Calculated properties

According to rigid-ion Morse (force field), Sn3GeO8 (Immm) has a mixing energy relative to SnO2 and GeO2 in the P42/mnm structure of 29.19 meV/atom.